Compound	Symmetry	System	Theory	Remark	Lowest zone-center optical phonon frequency (negative if imaginary) [cm^-1]
Ca2La3YO8	Amm2	-	MACE-MPA-0 (machine-learned potential)	-	-209.3
Nb6MoPd	Cmmm	-	MACE-MPA-0 (machine-learned potential)	-	99.17
CoCuSn6	R-3	-	hybrid DFT (HSE06)	-	30.22
Nb2PtPd3	Pmm2	-	PET-OMAD-S (machine-learned potential)	-	73.92
LiSr2CuO4	P4/mmm	-	N12	-	111.5
BeZn4Se4Te	R3m	-	MACE-MPA-0+D3(BJ) (machine-learned potential)	-	35.12
CdCr2GeO6	R3	-	SevenNet-0 (machine-learned potential)	-	89.79
Y2CoPt	P4/mmm	-	SevenNet-l3i5 (machine-learned potential)	-	68.14
Cu2MnSiSe4	I-42m	-	MACE-MPA-0 (machine-learned potential)	-	59.29
ZrPdAuTl	F-43m	-	PET-OMat-S (machine-learned potential)	-	69.56
body-centered tetragonal niobium dioxide	I41/a	+1% biaxial strain parallel to (001), zero out-of-plane strain	MACE-MPA-0 (machine-learned potential)	-	68.17
Mg2Sc2Cu	I4/mmm	-	DFT-LDA	-	109.7
Pb5S2SeTe2	C2/m	-	PET-OMat-S (machine-learned potential)	-	-28.95
MnFe2MgN	P4/mmm	-	SOGGA	-	174.3
MnNi7	Im-3m	-	MEAM (force field)	-	-115.4
SrCa2PbTe4	P2/m	-	DFT (r2SCAN)	-	39.46
Sc2CoSn	P4/mmm	-	MACE-MPA-0 (machine-learned potential)	-	86.33
ZrCo5	F-43m	-	DFT (PBEsol)	-	118.8
Pd5Ag2Sb	I4/mmm	-	PET-MAD-S 1.6 (machine-learned potential)	-	89.18
Y3Tl	Pm-3m	biaxially strained by +1.5% in the (111) plane	hybrid DFT (HSE06)	-	73.46
Ta2W2Co	I4/mmm	-	PET-OMat-S (machine-learned potential)	not the ground state	82.70
Tl2SrZn2S4	C2/m	-	PET-MAD-S 1.6 (machine-learned potential)	-	14.87
Co4Pd5In	P4/mmm	-	MACE-MPA-0 (machine-learned potential)	-	49.66
Co2Ge3	C2/c	-	PET-OMat-S (machine-learned potential)	-	81.63